r2SCAN+rVV10 run on N dopant on the O site at the 180° (100) domain wall in orthorhombic Pca2_1 HfO2, with the tetragonal pattern reversed and the polar layers in register, charge -1, defect at (0.25, 0.25, 0.25) of the non-polar parent's cell, 4-fold O site, one defect per 51 Å² of wall, wall moving with oxygen crossing the cation plane (remark: not checked against measurements) finished: domain-wall motion barrier without the defect, for the same wall area = 0.097 eV
ωB97M-V//ωB97X-D3(BJ) run on electron-impact dissociative attachment of CCl3I gas forming CCl2I and Cl⁻ (remark: not checked against measurements) finished: reaction threshold energy from thermochemistry at 0 K = -0.69 eV
DFT-r2SCAN run on amorphous InGaZnO4 generated with a cooling rate of 270 K/ps, O atom (bonded to 1 In and 3 Zn; 2.86 Å from the defect) at interstitial H (charge -1; as a hydroxyl; nearest metals Ga at 2.3 Å, Ga at 2.3 Å, Zn at 2.4 Å, Zn at 2.5 Å and In at 3.2 Å) (remark: not checked against measurements; a learned potential made the glass; metals trap two of the electrons, and in HSE06 such forms are almost never as stable as charge +1; includes a lasting rearrangement of the glass; without the cell's charged background, about 0.2 eV higher per unit of positive charge; with the core hole its sign may differ) finished: initial-state oxygen 1s core-electron binding energy minus its mean value in the film without defects = 0.33 eV, initial-state O 1s core-level binding energy shift relative to the same atom in the defect-free structure = 0.16 eV
HSE06 + Boltzmann transport with a constant mean free path run on Zr2Ni2Sn [P4/mbm, #127], DFT-r2SCAN optimised crystal structure (remark: not checked against measurements) finished: transverse ordinary magnetoresistance Δρ/ρ0 (three-axis mean, B × mean free path = 100 T·nm) = 1.1 %, transverse ordinary magnetoresistance Δρ/ρ0 (three-axis mean, B × mean free path = 1000 T·nm) = 40 %, longitudinal orbital MR ratio [ρ(B) − ρ(0)]/ρ(0) at Bℓ = 100 T nm, three-axis mean = 0.70 %, longitudinal orbital MR ratio [ρ(B) − ρ(0)]/ρ(0) at Bℓ = 1000 T nm, three-axis mean = 20 %
DD-PBE0 run on O vacancy occupied by two H in amorphous In-Zn oxide with In:Zn = 1:3, averaged over sites (remark: a learned potential made the glass; not checked against measurements) finished: ΔE per H for filling the vacancy from H2(g), q = 0 (empty) → 0 (filled), EF = E_CBM (negative = favorable) = 0.18 eV, ΔE per H for filling the vacancy from H2(g), q = +2 (empty) → 0 (filled), EF = E_CBM (negative = favorable) = 0.17 eV
DFT-r2SCAN run on GaN with the flat-layer hexagonal structure, held unbuckled, epitaxially strained to the (0001) plane of the wurtzite phase at +3% biaxial strain (remark: not checked against measurements) finished: film energy relative to the wurtzite-type film = 444.0 meV per formula unit
DFT-HSE06 run on wurtzite AlN [P63mc], Re on Al's site finished: lowest stable net charge = -2 e
transition-state theory on r2SCAN+rVV10 run on clean Ru(0001), reaction Ru(EtCp)(NC4H4) → C11H12NRu* + H* (by C-H scission; Ru(EtCp)(NC4H4) = (ethylcyclopentadienyl)(pyrrolyl)ruthenium) at a full inhibitor layer of acetic acid (bound by AcOH → C2H3O2* + ½ H2; 7.6 per nm²), less one molecule per cell,, 1.57 nm² surface unit cell, gas-phase pressure of 10 Pa (remark: not checked against measurements; assumes that the H is carried off; the top may be a constrained point on the way into the layer; with estimated vibrations) finished: base-10 logarithm of the per-site net rate in s⁻¹ at 150 °C, assuming no competing reactions = -12.5, base-10 logarithm of the per-site net rate in s⁻¹ at 250 °C, assuming no competing reactions = -10.4, base-10 logarithm of the per-site net rate in s⁻¹ at 350 °C, assuming no competing reactions = -8.9
DFT-r2SCAN run on N on O's site in amorphous In-Ga oxide (In:Ga = 3:1), at an O site originally bonded to Ga at 1.93 Å, In at 2.14 Å, In at 2.16 Å, In at 2.27 Å, Fermi level at the conduction band minimum, against ½N2 and ½O2 (remark: a learned potential made the glass; not checked against measurements, and a related check on crystals missed; one site in one model) finished: defect formation energy, q = +1 = 4.95 eV, defect formation energy, q = -1 = 3.99 eV
DFT-r2SCAN run on Al [Fm-3m], N-O pair (interstitial N and interstitial O), 108-site supercell, 2.44 Å apart, sharing 2 host neighbours, N beside 4 Al, O beside 4 Al (remark: not checked against measurements; the interaction reaches far, so further shells and periodic images may matter) finished: binding energy (positive for attraction) = -0.095 eV
r2SCAN+rVV10 with PBEsol's Born charges and ε∞ run on Ge-substituted rutile TiO2 (5 Ge_Ti per 8-f.u. cell), one quasi-random cell, stress-free, space group Immm, the ideal rutile cell's axes a ≤ b, single domain at 0 K and fixed strain (remark: this method missed its lab check; undoped rutile TiO2 comes out much too soft) finished: orientationally averaged static dielectric constant = 32.7, static dielectric tensor component εaa = 37.2, b-axis static dielectric constant = 37.2, static permittivity εc = 23.7
harmonic transition-state theory on rev-vdW-DF2 run on SiH3I_ad → SiH3_ad + I_ad on IrSi (011) (Si-terminated, axes b < a < c) (remark: this method missed its lab check on barriers; the saddle has no imaginary mode on a rigid slab; it probably has a faster way to split; the saddle is mainly another motion than the bond's breaking) finished: log₁₀ of the forward rate constant kf (s⁻¹) at 200 °C = 11.8, log₁₀ of the forward rate constant kf (s⁻¹) at 300 °C = 11.9, log₁₀ of the forward rate constant kf (s⁻¹) at 400 °C = 11.9, log10 of the reverse rate coefficient in s⁻¹ per surface site at 300 °C, for unit coverages of the reacting species = -1.4, log10 of the reactive sticking probability at 300 °C = 0.0